DFT results

r2SCAN meta-GGA run on Mn2Co3IrSi2 [P-4m2] finished: average volume per atom = 12 A^3/atom
HSE06 hybrid DFT run on cation-ordered rock-salt trilithium niobate finished: formation energy from the elements = -2.5 eV/atom
r2SCAN+rVV10 run on Ba3 H2 O6 Si2 [P-3m1, no. 164], (0001) slab (remark: a learned potential puts a cut that couldn't be used 0.12 J/m² lower; the crystal distorts in a learned potential) finished: electron affinity (semilocal DFT) = -0.70 eV, ionisation potential from a semi-local functional = 4.00 eV
r2SCAN meta-GGA run on Tb3Pd3Ga8 [Immm] finished: formation energy from the elements = -0.8 eV/atom
r2SCAN+U run on SrAg24Ni7F48 [P-1] finished: elastic shear modulus = 14 GPa, E = 39 GPa
r2SCAN+rVV10 run on H3 Na1 O4 Si1 [P63, no. 173] finished: formation energy from the elements = -1.9 eV/atom
r2SCAN meta-GGA run on Pt2 Ta1 W2 [P4/mmm, no. 123], (112) slab finished: E_vac − EF = 4.6 eV
r2SCAN+rVV10 run on Ba2GeTe4 [P21/m] finished: volumetric mass density = 5.37 g/cc, E_hull (compound itself excluded from the hull) = 33 meV atom⁻¹, atomisation energy per atom = 3.87 eV/atom
r2SCAN meta-GGA run on sodalite-type C4A3 finished: elastic shear modulus = 35 GPa, E = 95 GPa
r2SCAN meta-GGA run on NaGdGe38Se8S32 [P1] (remark: the magnetic order is undecided) finished: total magnetic moment per atom = 0.1 μB per atom
PBE0 run on Ca6 F16 Gd1 Na1 [P-6m2, no. 187] finished: volumetric mass density = 3.95 g/cc, E_hull (compound itself excluded from the hull) = 196 meV atom⁻¹
GGA-PBEsol run on As2 Ga3 Na3 O14 Te1 [P321, no. 150] finished: average volume per atom = 13 A^3/atom
r2SCAN+rVV10 run on Bi4 Sr1 Te4 [P-3m1, no. 164] finished: bulk elastic modulus = 35 GPa
GGA-PBEsol run on Pt2 Re1 Ta4 [I4/mmm, no. 139] finished: average volume per atom = 16 A^3/atom
r2SCAN meta-GGA run on Ga3 Ni4 Zn1 [Cmmm, no. 65] finished: formation energy from the elements = -0.4 eV/atom
GGA-PBEsol run on CaTi4Sn3O12 [P-1] finished: average volume per atom = 14 A^3/atom